{"formula": "amorphous InGaZnO4 with a low mass density of 5.53 g cm⁻³", "case": "O atom (bonded to 3 In; 2.65 Å from the defect) at an O vacancy (charge 0; the missing O was bonded to 2 In and 1 Ga; nearest metals In at 1.5 Å, Ga at 1.7 Å, In at 2.5 Å, Zn at 3.2 Å and In at 3.5 Å)", "xc": "LAK on r2SCAN geometries", "remark": "such values missed their lab check; a learned potential made the glass", "oxygen-17 quadrupolar coupling C_Q [MHz]": 5.17}